{"compound": "Pb2Sn2S2TeSe", "space_group": "C2/m, No. 12", "method": "PBEsol", "volume [Å³/atom]": 27.0}
{"compound": "CdZn4Se2Te3", "space_group": "Cm", "method": "PET-OMAD-S (machine-learned potential)", "volume [Å³/atom]": 26.8}